We ran r2SCAN on a substitutional Sn impurity at the Sb site (Sn_Sb) in YCd2SbO6 in R3, #146 (1 in every 4 substituted) and found that its lattice constant a is 5.601 Å, its lattice constant c is 14.65 Å, its mean distance from the doped site to its 6 nearest neighbours is 2.067 Å and its change in volume per atom is 0.767 %.

When a substitutional As impurity at the N site (As_N) (site 2 of 2) in cubic zinc nitride (1 in every 16 substituted) is calculated with r2SCAN, the lattice constant a is 9.851 Å, the mean distance from the doped site to its 6 nearest neighbours is 2.406 Å and the change in volume per atom is 4.229 %.

When a substitutional Bi impurity at the Pt site (Bi_Pt) (site 1 of 3) in PtS (platinum(II) sulfide) in P42/m, #84 (doped with 6.25% bismuth) is calculated with r2SCAN, the lattice constant a is 6.516 Å, the lattice constant c is 6.665 Å, the mean distance from the doped site to its 4 nearest neighbours is 2.660 Å and the change in volume per atom is 2.779 %.

We ran r2SCAN+D3(BJ) on a substitutional Sb impurity at the S site (Sb_S) (site 6 of 8) in Ta2WVS8 in P3m1, #156 (1 in every 24 substituted) and found that its lattice constant a is 3.266 Å, its lattice constant c is 24.61 Å, its mean distance from the doped site to its 3 nearest neighbours is 2.766 Å and its change in volume per atom is 1.636 %.

We ran PBEsol on a (100)-cut slab of K2NaScF6 (roughly 12 angstroms thick) and found that its lattice constant a is 5.931 Å, its lattice constant b is 8.550 Å, its mean distance to the nearest neighbour is 2.123 Å and its height between the outermost atoms is 11.11 Å.

When a substitutional Ag impurity at the Ta site (Ag_Ta) in TaTe4 (tantalum tetratelluride) in C2/c, #15 (1 in every 6 substituted) is calculated with PBEsol, the lattice constant a is 9.232 Å, the lattice constant b is 9.180 Å, the lattice constant c is 6.996 Å, the mean distance from the doped site to its 8 nearest neighbours is 3.036 Å and the change in volume per atom is 2.993 %.

We ran r2SCAN on Si substituting for In in InNbO4 in Pnc2 (1 in 4) and found that its lattice constant a is 5.098 Å, its lattice constant b is 4.746 Å, its lattice constant c is 5.653 Å, its mean distance from the doped site to its 6 nearest neighbours is 1.834 Å and its change in volume per atom is -6.277 %.

When Pt5Zn2Al in Pbam, #55 is calculated with r2SCAN, the lattice constant a is 5.416 Å, the lattice constant b is 10.65 Å and the lattice constant c is 4.022 Å.